Computed values

- FrRb11(OCN)11(SeCN) in P1: r²SCANh density 3.12 g/cm³, energy above competing phases 60 meV/atom
- Cr$_{8}$PaSn$_{7}$GeAs$_{7}$O$_{48}$ in Cmm2: HSE06 density 6.31 g/cm³, energy above competing phases 54 meV/atom
- GdYBi$_{16}$As$_{6}$Te$_{18}$ in P1: r²SCAN+rVV10 density 7.53 g/cm³, cohesive energy 2.97 eV/atom
- Er$_{2}$Pt$_{9}$Ga$_{3}$ in Cmcm: r2SCAN density 16.51 g/cm³, energy above competing phases 12 meV/atom, states at Fermi level 0.32 per eV per atom
- BiCu$_{2}$SbS$_{4}$ in Pmn2$_{1}$: r²SCAN+rVV10 density 5.79 g/cm³, cohesive energy 3.59 eV/atom
- Cd$_{2}$ZnTe$_{3}$ in Cc: r²SCAN+rVV10 density 5.77 g/cm³, energy above competing phases 4 meV/atom, cohesive energy 2.49 eV/atom
- Cd$_{2}$SF$_{2}$ in Cc: r²SCAN+D4 density 5.47 g/cm³, energy above competing phases 111 meV/atom
- 2H-WS2 in P63/mmc: r²SCAN+rVV10 density 7.57 g/cm³, energy above competing phases -916 meV/atom, cohesive energy 5.77 eV/atom; vs experimental value: density = 7.5 g/cm³ (C7), cohesive energy = 5.71 eV per atom (heats of formation)